With r²SCAN+rVV10, we obtain for the reaction O-H* + PO(OMe)3 → O-PO(OMe)2* + MeOH (first ligand exchange) on low-cristobalite SiO2(101) with 4.9 single silanol groups per square nanometre (1.63 nm² simulation cell) (remark: not checked against measurements) a reactant adsorption energy (negative if bound) of -1.17 eV, a reaction energy with both reactants and products at infinite separation of -0.64 eV, an E_rxn at the most stable site found (separated products vs. separated reactants) of -0.72 eV, a reaction energy from separated reactants to adsorbed products, before desorption of -1.10 eV and an energy required to desorb the gaseous product of 0.46 eV. Calculations on the reaction Ge2H6(g) + Cl* → GeH3* + GeH3Cl(g) (exchange with a surface group; the two bonds swap partners) at a surface Si atom on Si(001)-(2×1):Cl (2.36 nm² simulation cell) with r²SCAN+rVV10 (remark: not checked against measurements) yield a reactant adsorption energy (negative if bound) of -0.22 eV and an E_rxn at the most stable site found (separated products vs. separated reactants) of 0.10 eV. With r²SCAN+rVV10, we obtain for the reaction SiH4(g) → SiH3* + H* (dissociative adsorption) at the two atoms of one dimer (bare Si and bare Si) on clean Si0.5Ge0.5(001)-(2×1) at the in-plane lattice constant of Si (−2.0% strain) (2.36 nm² simulation cell) (remark: not checked against measurements; one random arrangement of the alloy) a reactant adsorption energy (negative if bound) of -0.51 eV and a reaction energy ΔE, separated reactants → product of -2.18 eV. Calculations on the reaction SiH3CH3(g) → SiH2CH3* + H* (dissociative adsorption; SiH2CH3 goes to the P atom and H to the Si atom) at the two atoms of one dimer (bare Si and bare P) on bare Si(001)-2×1 surface (2.36 nm² simulation cell) with r²SCAN+rVV10 (remark: not checked against measurements) yield a reactant adsorption energy (negative if bound) of -0.29 eV and a reaction energy ΔE, separated reactants → product of -1.67 eV. With RPBE//r²SCAN+rVV10, we obtain for the etch step HF(g) → F (on 1 W) + H (on 3 W) (HF breaking its H-F bond) on bare WC(0001), ending in W (in-plane supercell area: 0.88 nm2) (remark: not checked against measurements) a reactant adsorption energy before reaction (negative means binding) of -0.05 eV and a ΔE_rxn (separated reactants → product) of -1.46 eV. Calculations on the reaction GeH4(g) + H* → GeH3* + H2(g) (exchange with a surface group; the molecule's H atom bonds to the surface group's H atom, and the rest of the molecule stays on the surface) at a surface Ga atom on H-covered GaN(0001) (H on three top atoms in four, 1.05 nm² cell) with ωB97M-V//r²SCAN+rVV10 (remark: not checked against measurements) yield a reactant adsorption energy (negative if bound) of -0.67 eV, a reaction energy with both reactants and products at infinite separation of -0.42 eV, a reaction energy from separated reactants to adsorbed products, before desorption of -0.67 eV and an energy required to desorb the gaseous product of 0.26 eV. Calculations on the reaction SiH2Cl2(g) + H* → SiH2Cl* + HCl(g) (exchange with a surface group; the two bonds swap partners) at a surface C atom on H-covered 4H-SiC(000-1) (0.98 nm² cell) with HSE06-D3(BJ)//r²SCAN+rVV10 with a ωB97M-V cluster correction (remark: not checked against measurements) yield an E_ads before reaction (negative = bound) of -0.38 eV, an E_rxn (non-interacting reactants to non-interacting products) of 0.33 eV, a reaction energy from isolated reactants to adsorbed products (before desorption) of 0.05 eV and a ΔE_des (gaseous product) of 0.28 eV. Calculations on the reaction H2Se(g) → SeH* + H* (dissociative adsorption) at two bonded surface atoms (bare Ge and bare Ge) on H/Ge(110) surface, H-covered everywhere but the reaction site (1.36 nm² simulation cell) with RPBE//r²SCAN+rVV10 (remark: not checked against measurements) yield a reactant adsorption energy (negative if bound) of -0.11 eV and a reaction energy ΔE, separated reactants → product of -1.18 eV. Calculations on the etch step *Al + *OH + HF(g) → *Al-F + H2O(g) (HF turning OH into H2O) on AlN(10-10) with all top-layer Al and N atoms singly terminated by OH and H, respectively (lateral cell size: 0.93 nm²) with HSE06-D3(BJ)//r²SCAN+rVV10 (remark: not checked against measurements; the surface is metastable, as it has a lower form) yield an E_ads of the reactant (negative if bound) of -0.73 eV, an E_rxn (non-interacting products minus non-interacting reactants) of -0.38 eV, a reaction energy E_rxn (separated reactants to separated products, best of the sites sampled) of -0.38 eV, a reaction energy from separated reactants to adsorbed products of -0.73 eV and an E_des of the gaseous product of 0.35 eV. Calculations on the reaction N-H* + SiMe2(NMe2)2 → N-SiMe2(NMe2)* + HNMe2 (first ligand exchange) on β-Si3N4(0001) with 6.0 NH2 and 6.0 NH per nm² (1.50 nm² cell) with ωB97M-V//r²SCAN+rVV10 (remark: not checked against measurements) yield a reactant adsorption energy (negative if bound) of -0.64 eV, a reaction energy with both reactants and products at infinite separation of -0.44 eV, an E_rxn at the most stable site found (separated products vs. separated reactants) of -0.51 eV, a reaction energy from separated reactants to adsorbed products, before desorption of -0.79 eV and an energy required to desorb the gaseous product of 0.35 eV. Calculations on the reaction O-H* + InCl3 → O-InCl2* + HCl (first ligand exchange) on hydroxylated β-Ga2O3(010) surface (5.8 terminal OH nm⁻², 5.8 bridging OH nm⁻²) (1.37 nm² simulation cell) with RPBE//r²SCAN+rVV10 (remark: not checked against measurements) yield a reactant adsorption energy (negative if bound) of -0.09 eV, a reaction energy with both reactants and products at infinite separation of 0.73 eV and an E_rxn at the most stable site found (separated products vs. separated reactants) of -0.43 eV. With r²SCAN+rVV10, we obtain for the reaction O-InCl2* + H2O → O-InCl(OH)* + HCl (co-reactant's ligand exchange; following O-H* + InCl3 → O-InCl2* + HCl; the grafted In is bonded to three O of the surface) on amorphous InGaZnO4 with a surface OH concentration of 6.9 per nm² (1.16 nm² simulation cell) (remark: not checked against measurements; one patch of a glass that a learned potential made) a reactant adsorption energy (negative if bound) of -1.15 eV and a reaction energy with both reactants and products at infinite separation of 0.57 eV.